At the HSEsol+SOC level, Ir$_2$PdSi$_2$ (space group P4/mbm, no. 127) shows a density of states within about 0.2 eV of the Fermi energy of 0.262 states/eV per atom.
At the HISS level, the URuB$_4$(0 1 0) surface (space group Cmmm, no. 65) (4.7 Å thick layer) shows a density of states within about 0.2 eV of the Fermi energy of 0.226 states/eV per atom.